DFT results

[r2SCAN ΔSCF on r2SCAN+rVV10 geometries] hydroxylated monoclinic HfO2(001) surface (7.6 bridging OH/nm²), Cl atom (bonded to Al, and to Hf of the surface) of intact adsorbed AlCl3, coverage 0.95 per nm² (remark: not checked against measurements; at best metastable, as a reacted form is lower): Cl 2p3/2 XPS chemical shift referenced to the Cl atom bonded to Al in the free AlCl3 molecule = -2.00 eV, initial-state contribution to the Cl 2p3/2 core-level shift relative to Cl bonded to Al in gas-phase AlCl3 = -0.62 eV, final-state relaxation contribution to the Cl 2p3/2 chemical shift from chlorine bonded to aluminum in the free AlCl3 molecule = -1.38 eV